| crystal | space group | theory | remark | Debye velocity v_D [km s⁻¹] | max. P-wave velocity V_P over all directions [km s⁻¹] | minimum acoustic velocity v_min over all propagation directions [km s⁻¹] | Z_ac (polycrystalline) [MRayl] | Cahill minimum thermal conductivity κ_min at 300 K [W/m-K] |
|---|---|---|---|---|---|---|---|---|
| Pa3Si | Pm-3m | r2SCAN | metallic, and in good metals electrons carry most of the heat | 2.28 | 4.38 | 1.39 | 52.2 | 0.55 |